MACE-MPA-0 (machine-learned potential) predicts that a neutral In-on-Ba antisite (site 1 of 3) in Ba4In2O in P21/m (28-atom cell, from the pure elements) has an energy of formation of 1.22 eV.